PET-OMat-S (machine-learned potential) gives the point defect Sb$_{Te}$ (site 1 of 3) in trigonal ordered MoVS$_{2.5}$Te$_{1.5}$ (space group P3m1, trigonal) (site fraction 1/9) (remark: doubtful: it includes the strain energy of another functional's geometry) a substitution energy of 0.70 eV.
hybrid DFT (HSE06) predicts that Be substituting for Si in YSi2 (space group P6/mmm) (1 in 16) has a substitution energy of -0.91 eV.
hybrid DFT (HSE06) predicts that rhombohedral Na$_{4}$In$_{3}$RhSe$_{8}$ (space group R$\bar{3}$m, rhombohedral) has a volume of 23.2 Å³/atom.
DFT (r2SCAN) predicts that the (100) surface of KRh2P2 (space group I4/mmm) (3.9 Å film) has a density of states within about 0.2 eV of the Fermi level of 0.814 states/eV per atom.
DFT (PBEsol) predicts that an orthorhombic Ti$_{2}$TaAl$_{3}$(010) slab (space group Cmmm, orthorhombic) (film thickness 5.9 Å) has a work function of 4.10 eV.
hybrid DFT (HSE06) predicts that the (100) surface of CsNaHgTe2 (space group I-4m2) (4.8 Å film) has a surface energy of 0.15 J/m2.
HISS gives Ni substituting for Rh in Mg2NbRh4In (space group P4/mmm) (1 in 16) a density of states within about 0.4 eV of the Fermi level of 0.247 states/eV per atom.
DFT (PBEsol) predicts that the (010) surface of Cd4HgS3Se2 (space group Imm2) (10.5 Å film) has a surface energy of 0.35 J/m2.
DFT (PBEsol) predicts that a monoclinic ordered Cd$_{0.25}$Zn$_{0.75}$S$_{0.5}$Se$_{0.5}$(010) slab (space group Cm, monoclinic) (film thickness 7.9 Å) has an ionization energy of 5.87 eV.
DFT (r2SCAN) predicts that the point defect v$_{Sb}^{×}$ (next to 10 Ti) in monoclinic Ti$_{10}$VSb$_{5}$ (space group C2, monoclinic) (32-atom host supercell) has a mean outward shift of the defect site's first shell of neighbours of -0.150 Å and a largest shift of a host atom of 0.857 Å.
DFT (LDA) gives tetragonal Ga$_{2}$SbS$_{4}$ (space group I4/m, tetragonal) (remark: doubtful: the average over energy may be far from the value at the Fermi level itself, and can even change the other way) a density of states within about 0.4 eV of the Fermi level of 0.374 states/eV per atom.
hybrid DFT (HSE06) predicts that a neutral Cu vacancy (8-fold site) in TaCu3 (space group P4/mmm) (32-atom cell, Cu-rich) (remark: doubtful: it includes the strain energy of another functional's geometry) has a defect formation energy of 0.87 eV.
BEEF-vdW predicts that a slab cut parallel to the (0001) plane of trimagnesium dibismuthide (about 14 Å thick, with antimony in place of the outermost bismuth) has a calculated band gap of 0.42 eV.
hybrid DFT (HSE06) gives orthorhombic Ni$_{2}$CuSn (space group Pmmm, orthorhombic) a density of states within about 0.4 eV of the Fermi level of 0.397 states/eV per atom.
hybrid DFT (HSE06) predicts that a monoclinic Mg$_{3}$Rh$_{2}$Zn$_{4}$(100) slab (space group C2/m, monoclinic) (film thickness 16.6 Å) has a calculated band gap of 0.00 eV.
N12 predicts that CoPt5 (space group Cmmm) has a net moment of 0.58 μB/atom.
DFT (PBEsol) predicts that the point defect As$_{Se}$ (site 3 of 3) in monoclinic ordered KTe$_{0.5}$Se$_{1.5}$ (space group P2$_{1}$/c, monoclinic) (site fraction 1/12) (remark: doubtful) has a net spin moment of the cell of 0.500 μB and a largest spin moment on one atom of 0.117 μB.
r2SCAN+D3(BJ)-ATM predicts that a cubic ordered LaIn$_{0.5}$Ga$_{0.5}$(110) slab (space group Fm$\bar{3}$m, cubic) (film thickness 16.2 Å) has a density of states within about 0.2 eV of the Fermi level of 0.643 states/eV per atom.
SevenNet-0 (machine-learned potential) predicts that Mg2PbSe2Te (space group Cmc21) has an energy of formation of -0.91 eV/atom.
DFT (PBEsol) predicts that a tetragonal WRuNi$_{2}$(100) slab (space group I$\bar{4}$m2, tetragonal) (film thickness 5.5 Å) has a surface energy of 3.26 J/m2.
DFT (PBEsol) predicts that a nanosheet of monoclinic ordered Hf$_{0.5}$Ti$_{0.5}$SeTe (space group Cm, monoclinic) (3 layers thick) has a density of states within about 0.2 eV of the Fermi level of 0.248 states/eV per atom.
hybrid DFT (HSE06) gives Mn substituting for Pd in B2 PdAl (space group Pm-3m) (1 in 16) a density of states within about 0.4 eV of the Fermi level of 0.293 states/eV per atom.
DFT (r2SCAN) predicts that the (010) surface of HfZrN2 (space group C2/m) (6.3 Å film) has a work function of 3.94 eV.
DFT (LDA) predicts that the point defect H$_{i}^{×}$ in triclinic Ga$_{2}$Al$_{5}$P$_{4}$As$_{3}$ (space group P1, triclinic) (28-atom host supercell, chemical potentials taken from the elemental phases) (remark: doubtful: it includes the strain energy of another functional's geometry) has a defect formation energy of 1.41 eV.